RPBE predicts that a 5-atom Ni cluster on TiN(111), with a full layer of O in the places of the next N (lowest form found, unreacted with the surface) (remark: the same calculation in r2SCAN+rVV10 missed its lab check; an idealized termination) has a binding energy per atom against isolated adatoms (positive if bound) of 0.68 eV, an energy to detach one atom as an isolated adatom of 0.69 eV, an energy per atom relative to the bulk metal of 1.54 eV and a binding energy per atom against free atoms (positive if bound) of 2.59 eV.
PBEsol predicts that Ir ad-cluster of 2 atoms on Si(110) with full H termination, one H to each top Si atom (most stable structure found, including reactions with the surface) (remark: the same calculation in r2SCAN+rVV10 missed its lab check; it reacts with the surface, and a lower structure may well be missing) has a binding energy per atom against isolated adatoms (positive if bound) of 0.82 eV, an energy per atom relative to the bulk metal of 0.90 eV and a binding energy per atom against free atoms (positive if bound) of 7.47 eV.